First-principles data

Q: What does r2SCAN+rVV10 give for the band of the rock of CH3 bonded to C (mixed with the N-C stretch of CH2 bonded to C and N; C-C stretch of CH3 bonded to C; the 3rd highest in wavenumber of 4 such; one mode per cell) at the reacting site after the step O-H* + Hf(NEtMe)4 → O-Hf(NEtMe)3* + HNEtMe on amorphous SiO2 with 4.1 OH per nm² (1.5 nm² cell) (remark: one small patch, and a learned potential made the glass; the product may have lower forms)?
A: The share of the named motion in the band is 25 %.

Q: What does r2SCAN+rVV10 give for the band of the bend of CH bonded to two C and two Mo (mixed with the C-C stretch of CH bonded to two C and two Mo; the 3rd highest in wavenumber of 7 such; 2 modes per cell) at the reacting site before the step C5H5* → C5H4* + H* (earlier: Cp is adsorbed alone) on clean Mo(110) (1.1 nm² supercell)?
A: The share of the named motion in the band is 71 %.